DFT results

Formula & Symmetry & Theory & Remark & Energy relative to the composition-weighted average of AuSeCl and AuSeBr in their P-1 forms [meV per atom] \\
\hline
triclinic Au2Se2BrCl & P1 & DFT (LDA) & doubtful: it includes the strain energy of another functional's geometry & 0.233 \\